Q: What does PBE give for Ge2BiSbTeSe4 (Cm)?
A: The E$_f$ is -0.2 eV atom⁻¹.

Q: What does MS2 give for a neutral gallium vacancy (V$_{Ga}$) in rhombohedral zinc scandium gallium oxide ZnScGaO$_4$ (R3m) (calculated in a cell of 28 atoms)?
A: The theoretical largest eigenvalue gap in the neighborhood of the Fermi level is 2.475 eV and the theoretical occupied-unoccupied gap is 0.000 eV.